| Formula | Space group | Case | Functional | Remark | Result |
|---|---|---|---|---|---|
| cubic Si | Fd-3m, no. 227 | (111) cleavage with Ga replacing Si atoms at the fracture plane, 1.95 Ga per nm² or 1 per 4 primitive cells of the plane, neutral cell, cut between atomic planes 2.36 Å apart | r²SCAN | not checked against measurements; may depend on the slab's thickness; less certain, as the guest may lift the face's reconstruction | change in relaxed ideal work of fracture per Ga atom (energy at the new surface minus that in the bulk, negative if embrittling) -0.83 eV; relative change in relaxed W_sep vs. the pure crystal -8.6 %; ideal work of separation to form two relaxed surfaces 2.77 J m⁻² |
| Cu | Fm-3m | cleavage through a sheet of Ga on Cu sites in the (111) plane, 4.52 Ga per nm² or 1 per 4 primitive cells of the plane, neutral cell, cut between atomic planes 2.06 Å apart | r²SCAN | this method missed its lab check | change in relaxed ideal work of fracture per Ga atom (energy at the new surface minus that in the bulk, negative if embrittling) -0.56 eV; relative change in relaxed W_sep vs. the pure crystal -12.8 % |
| hexagonal AlN | P63mc, no. 186 | (10-10) cleavage with Ga replacing Al atoms at the fracture plane, wurtzite structure, 1.62 Ga per nm² or 1 per 4 primitive cells of the plane, neutral cell, cut between atomic planes 1.79 Å apart, with Al and N outermost on both sides | HSE06 on r²SCAN geometries | not checked against measurements; may depend on the slab's thickness | change in relaxed ideal work of fracture per Ga atom (energy at the new surface minus that in the bulk, negative if embrittling) -0.28 eV; relative change in relaxed W_sep vs. the pure crystal -1.5 %; ideal work of separation to form two relaxed surfaces 4.60 J m⁻² |